Simulation summary

Compound & Symmetry & System & Method & Enthalpy of formation [eV/atom] \\
\hline
Zr3HfO & Pm-3m, No. 221 & - & DFT (PBEsol) & -1.17 \\
W2TiGe6 & C222, No. 21 & - & r2SCAN meta-GGA & -0.02 \\
SrSn3Te4 & R-3m & - & r2SCAN+rVV10 & -0.70 \\
CaK2P2O6 & R-3m, No. 166 & - & r2SCAN meta-GGA & -2.66 \\
Mn2Ge & P6_3/mmc, No. 194 & - & r2SCAN meta-GGA & -0.15 \\
Tb3P2S & Immm & - & r2SCAN meta-GGA & -2.09 \\
Nd2Cu2Tl & P4/mbm & no spin & r2SCAN meta-GGA & -0.31 \\
potassium monosilicide & I4_1/acd, No. 142 & - & r2SCAN meta-GGA & -0.13 \\
Fe3Co4Ge & P4/mmm & - & OFR2 & -0.14 \\
Nd2BaS4 & I-42d, No. 122 & - & r2SCAN+rVV10 & -2.43 \\
TaLi8O6 & P-1, No. 2 & - & r2SCAN meta-GGA & -2.19 \\
PbCs2O2 & P-1, No. 2 & - & r2SCAN+rVV10 & -1.43 \\